Simulation summary

With rSCAN, we obtain for Sc3ZnAl2 in P4/mmm, No. 123 (-1.5% biaxial strain parallel to (110)) a theoretical band gap E_g of 0.00 eV.

Calculations on Cs2Ga2As2O in C2/m with r2SCAN+rVV10 yield a volume per atom of 26.0 Å³/atom.

Calculations on Ti2AlC in R-3m, No. 166 (-1.5% biaxial strain parallel to (11-20)) with DFT-PBEsol yield a theoretical band gap E_g of 0.00 eV. Measurements on unstrained Ti2AlC (MAX phase, P63/mmc) find a band gap of 0 eV (a metal, no gap).

Calculations on TiVCr4 in F-43m, No. 216 with revTPSS yield a N(E) within ~0.2 eV of E_F of 0.695 states/eV per atom.

Calculations on Ga3AlAs3P in R3m, No. 160 with DFT (LDA) yield a volume per atom of 21.6 Å³/atom.

With DFT (r2SCAN), we obtain for InGaAl2P4 in Amm2, No. 38 (+1% biaxial strain parallel to (001)) a longest Al–X distance (X = first-shell neighbor) of 2.421 Å and an ε_⊥ (normal to the (001) plane) of -0.996 %.

With HSEsol, we obtain for Ti4Bi2Sb5As in Amm2, No. 38 (+1.2% biaxial strain parallel to (010)) a N(E) within ~0.4 eV of E_F of 0.264 states/eV per atom, a strain energy per atom of 3.864 meV atom⁻¹ and an average in-plane stress (tensile positive) of 2.465 GPa.

Calculations on TaVGa2 in Amm2, No. 38 with DFT (r2SCAN) yield an E_f of -0.17 eV atom⁻¹.

Calculations on GaAs in P63/mmc (on the lattice of AlAs) with DFT (r2SCAN) yield an ab-plane ρ × λ of 12.78 10⁻¹⁶ Ω m² and a ρλ along the c-axis of 9.080 10⁻¹⁶ Ω m².

With DFT-PBEsol, we obtain for CuBS2 in I-42d a mean high-frequency relative permittivity of 8.666 and an orientationally averaged refractive index in the long-wavelength limit of 2.944.

Calculations on Mo3Al5 in Cmmm with hybrid DFT (HSE06) yield a theoretical band gap E_g of 0.00 eV.

Calculations on LiTeO3F in C2/m with rVV10 yield a volume per atom of 14.5 Å³/atom.

Calculations on BaIr2O6 in P-31m, No. 162 with PET-OMat-S (machine-learned potential) yield a bulk elastic modulus of 88 GPa.

Calculations on AlGaPN in I-4m2, No. 119 with PET-OMAD-S (machine-learned potential) yield a volume per atom of 12.9 Å³/atom.

With HSE12s+SOC, we obtain for Hf2SbS in R3m a volume per atom of 20.0 Å³/atom.

Calculations on K2GeH6 in P-3m1, No. 164 with DFT-PBEsol yield a softest optical mode frequency at q = 0 (negative if unstable) of 114.2 cm^-1.

Calculations on Y2RuNiZn in Imm2, No. 44 (-2% biaxial strain parallel to (001)) with DFT (r2SCAN) yield a volume per atom of 18.7 Å³/atom.

With PET-MAD-S 1.6 (machine-learned potential), we obtain for Mg3ZnAg2 in P4/mmm an arithmetic mean of the Voigt and Reuss shear moduli of 30.05 GPa, a polycrystalline Young's modulus (Hill) of 77.60 GPa, a single-crystal elastic constant C11 of 77.57 GPa, a single-crystal elastic constant C12 of 54.10 GPa, a single-crystal elastic constant C13 of 54.38 GPa and a single-crystal elastic constant C33 of 76.92 GPa.

With DFT (LDA), we obtain for ZnAg6Al in P-6m2, No. 187 (keeping the MgAg6Al lattice) a theoretical band gap E_g of 0.00 eV.

With DFT-PBEsol, we obtain for SrPb5Te6 in C2/m, No. 12 (+4.5% biaxial strain parallel to (010), zero out-of-plane strain) (remark: without LO-TO splitting) an ω_max(Γ) of 106 cm^-1.

With PET-OMAD-S (machine-learned potential), we obtain for AgAlSiTe3Se in P1, No. 1 an arithmetic mean of the Voigt and Reuss shear moduli of 18.74 GPa, a polycrystalline Young's modulus (Hill) of 47.15 GPa, a maximum phonon frequency at Γ (simulation cell) of 379.6 cm^-1, an AgAlSiTe4–AgAlSiSe4 mixing energy (I-4 endmembers as reference) of 7.015 meV atom⁻¹, an isotropic Poisson ratio (VRH) of 0.258 and a v_L (polycrystal) of 3.306 km/s.

With hybrid DFT (HSE06), we obtain for SrZn2GaSi in I4mm, No. 107 (under uniaxial strain of +2.4% in the [100] direction, other dimensions fixed) a theoretical band gap E_g of 0.00 eV.

Calculations on LiBaAs in P4/nmm, No. 129 with SevenNet-l3i5 (machine-learned potential) yield an arithmetic mean of the Voigt and Reuss shear moduli of 15.28 GPa, a polycrystalline Young's modulus (Hill) of 38.24 GPa, a single-crystal elastic constant C11 of 54.69 GPa, a single-crystal elastic constant C12 of 17.34 GPa, a single-crystal elastic constant C13 of 15.53 GPa and a single-crystal elastic constant C33 of 32.13 GPa.

Calculations on HfCr2SiC4 in P3m1 with DFT (r2SCAN) (remark: without LO-TO splitting) yield an ω_max(Γ) of 724 cm^-1.